HSE06 gives Ba2HgO3 in R-3m a computed minimum direct band gap of 3.508 eV.
evGW0@PBEsol predicts that Au3TaTe4 in P-43m has a computed minimum direct band gap of 1.901 eV.
r²SCAN+SOC gives InGa2Al3As4Sb2 in Cm (+3% uniaxial strain along [100]) a computed minimum direct band gap of 0.326 eV.
HSE06+D3 predicts that nickel dioxide in P63mc (+0.75% biaxial strain in the (0001) plane) has a computed minimum direct band gap of 2.739 eV, an E_strain of 1.603 meV atom⁻¹ and a half-trace of the in-plane stress tensor (compression negative) of 3.448 GPa.